Calculated properties

| Crystal | Case | Functional | Remark | Core-level Co 2p3/2 binding-energy shift (relative to the substrate's own line) [eV] | Initial-state part of the Co 2p3/2 shift (relative to the substrate's own line) [eV] | Final-state (screening) part of the Co 2p3/2 shift (relative to the substrate's own line) [eV] |
|---|---|---|---|---|---|---|
| bare Co(0001) surface | surface Co atom (bonded to 9 Co, and to 2 C and Mo of the adsorbate; 0.1 Å above the adsorbate-free surface's top heavy atom) beside reacted Mo(CO)6 (split into C5MoO5 (on Co) and CO (on Co)), adsorbed at an areal density of 1.19/nm² | r²SCAN ΔSCF on r²SCAN+rVV10 geometries | its lab check passed, but had no case like this; other products may be lower; about the mean of a spin-split line | -0.09 | -0.08 | -0.01 |
| clean Si-Co-Si trilayer-terminated CoSi2(111) | surface Co atom (bonded to 7 Si, and to N of the adsorbate; 1.3 Å below the adsorbate-free surface's top heavy atom) beside intact adsorbed NO, adsorbed at an areal density of 0.91/nm² | r²SCAN ΔSCF on r²SCAN+rVV10 geometries | its lab check passed, but had no case like this | 0.06 | 0.20 | -0.14 |